* Mg$_2$HfZrN$_4$ (P2/m, #10), -2% (001) biaxial strain: DFT-r2SCAN harmonic mean of the directional hole effective masses 0.483 m₀, strain energy per atom 13.93 meV/atom, mean biaxial stress (tension positive) -10.20 GPa
* CsYbSe2 (P63/mmc): DFT-HSE06 electron effective mass 0.44 m₀